Calculated properties

[r²SCAN] bixbyite indium(III) oxide: net magnetization = 0.0 μB per atom